Simulation summary

HSE gives S migration by the interstitial mechanism in GeO2 (P3121) (α-quartz, charge 0) a migration barrier (along [0 0 1]) of 1.06 eV.
r2SCAN with HSE06 band edges gives cubic HgMg<sub>3</sub>S<sub>4</sub> (P-43m) a p type limit above valence band of 0.45 eV and a n type limit below conduction band of -0.03 eV.
HSE gives the B–vacancy pair moving on the C sublattice in diamond-cubic carbon (2- charge state, unpaired electrons: 1) a migration barrier (in all three dimensions) of 3.72 eV and a top of the highest hop in which the guest moves of 1.00 eV.
r2SCAN with HSE06 band edges gives Zr at the Y position in tetragonal yttrium thiophosphate (YPS<sub>4</sub>) (I4<sub>1</sub>/acd) (site 8a: 0 0.25 0.38) a zero phonon line (hole capture at charge 0) of 2.26 eV, a relaxation energy (hole capture at charge 0) of 0.54 eV, a mean phonon energy (hole capture at charge 0) of 23 meV, a lower bound on the Huang Rhys factor (hole capture at charge 0) of 23.6, a classical barrier to nonradiative capture (hole capture at charge 0) of 1.35 eV and an emission peak if radiative (hole capture at charge 0) of 1.72 eV.
r2SCAN+rVV10 with HSE06 band edges predicts that a Se-on-Al antisite in monoclinic aluminum selenide (Al<sub>2</sub>Se<sub>3</sub>) (Cc) (site 4a: 0.03 0.25 0.5) has a transition level above valence band (-2/-3) of 2.31 eV and a transition level below conduction band (-2/-3) of 0.66 eV.
r2SCAN with HSE06 band edges predicts that interstitial H in BaGeSi3O9 (P-6c2) (in the growth that favours it most) has a formation energy with Fermi level at valence band top (charge +1) of -1.78 eV, a formation energy with Fermi level at valence band top (charge 0) of 3.32 eV and a formation energy with Fermi level at valence band top (charge -1) of 6.74 eV.
r2SCAN+rVV10 predicts that the (100) face of orthorhombic CdHgS<sub>2</sub> (Pmn2<sub>1</sub>) (CdHgS2-terminated, with CdHgS2 beneath, from the bulk band edges) has an ionization potential of 5.78 eV.
r²SCAN predicts that the (110) surface of Pr3Tl5 (Cmcm) (ending in Tl over Tl and 2 Pr) has a surface energy of 0.83 J/m2.
r²SCAN gives a neutral Y vacancy in tetragonal CuYSb<sub>2</sub> (P4/nmm) (Y-rich) a formation energy of 3.86 eV.
r²SCAN predicts that the (101) surface of YTiRuSi2 (I-4m2) (ending in Ti over Si and, on the other side, ending in Y over Ru) has a mean surface energy of 2.09 J/m² and a mean tensile surface stress averaged over directions of 1.1 N/m.
HSE predicts that In hopping between interstitial positions in 4H-silicon carbide (1+ charge state) has a migration barrier (within the (0 0 1) plane) of 3.33 eV.
r2SCAN+U gives the (010) face of triclinic Co<sub>3</sub>Mg<sub>2</sub>O<sub>8</sub> (P-1) (O-terminated, with O and Mg beneath, from the bulk band edges) an ionization potential of 7.11 eV.
r2SCAN+rVV10 predicts that the (010) face of orthorhombic NbK<sub>3</sub>S<sub>4</sub> (Pnma) (K-terminated, with S beneath, from the bulk band edges) has an electron affinity of 1.81 eV.
r²SCAN predicts that the (001) face of monoclinic Zr<sub>3</sub>Hf<sub>2</sub>ScN<sub>6</sub> (C2/m) (terminated by half a layer of ScHf<sub>2</sub>, with 3 N beneath) has a work function of 3.62 eV.
r²SCAN predicts that the (100) surface of Co20Al3B6 (Fm-3m) (ending in half a plane of Al over B) has a tensile surface stress averaged over directions of 1.5 N/m.
r²SCAN predicts that the (010) face of orthorhombic Ti<sub>2</sub>LaCaO<sub>6</sub> (Pmn2<sub>1</sub>) (terminated by 2 O, with Ca beneath) has a work function of 2.96 eV.
r²SCAN predicts that a neutral Co vacancy in Heusler AlTiCo<sub>2</sub> (Fm-3m) (Co-rich) has a unrelaxed formation energy of 1.78 eV and a change of net moment of 1.8 μB.
r2SCAN+rVV10 gives trigonal manganese disulfide (MnS<sub>2</sub>) (P-3m1) a layer spacing in the crystal of 5.68 Å and a shortest contact between layers of 3.56 Å.
r²SCAN predicts that Cr at infinite dilution in orthorhombic dimolybdenum carbide (remark: it replaces Mo) has a heat of solution at saturation of 0.32 eV, a change of volume of -2.2 Å³ per solute atom and a solute moment of 1.9 μB.
r²SCAN predicts that the (001) surface of PtCu2Zn (P4/mmm) (ending in PtZn over 2 Cu and, on the other side, ending in 2 Cu over PtZn) has a mean surface energy of 1.77 J/m² and a mean tensile surface stress averaged over directions of 1.7 N/m.
r²SCAN gives Sn at infinite dilution in L10 titanium aluminide (remark: it replaces Al) a heat of solution at saturation of 0.24 eV and a change of volume of 5.7 Å³ per solute atom.
r2SCAN with HSE06 band edges predicts that C at the O position in rhombohedral ScLi<sub>2</sub>IO<sub>6</sub> (R3) (9b position, fractional coordinates 0.01, 0.38, 0.45, equilibrated with the material's decomposition products) (remark: further charges may be stable) has a formation energy with Fermi level in mid gap of 8.06 eV.
HSE predicts that the (10-2) surface of Na2BeGeO4 (P21/c) (ending in Na over O, from the bulk band edges) has an electron affinity of 0.66 eV.
r²SCAN gives the (20-1) face of monoclinic V<sub>3</sub>Se<sub>4</sub> (C2/m) (Se-terminated, with VSe beneath) a moment within spheres of topmost atoms (V) of 1.72 μB.